Computed values

LDA on r²SCAN+rVV10 geometries run on (001)-oriented polar orthorhombic Hf0.5Zr0.5O2 (space group Pca2_1) between short-circuited (110)-oriented tungsten electrodes, 8 cation planes thick, ordered alloy, bcc W strained to fit the film, abrupt single-domain model, polarization counted from cubic fluorite, with V in place of all the outermost cations and 1/2 O added for each outermost cation at its top interface, at the top electrode (remark: the same calculation in r2SCAN+rVV10 missed its lab check; sensitive to spin; includes any change in the interface's bonding) finished: Φn(P away from electrode) − Φn(P toward electrode) = -0.43 eV